compound & case & theory & remark & initial-state chemical shift of the In 1s binding energy from its mean in the defect-free film [eV] & ΔE_B(In 1s, initial state) with respect to the same site in the defect-free cell [eV] \\
\hline
a-InGaZnO4 & In atom (bonded to 5 O; 3.79 Å from the defect) at an O vacancy holding one H (charge +1; as H on metal; the missing O was bonded to 1 In, 1 Ga and 1 Zn; nearest metals In at 1.9 Å, Ga at 2.3 Å, Zn at 2.4 Å, In at 2.8 Å and In at 3.4 Å) & DFT-r2SCAN & not checked against measurements; a learned potential made the glass; without the cell's charged background, about 0.2 eV higher per unit of positive charge; with the core hole its sign may differ & 0.21 & 0.18 \\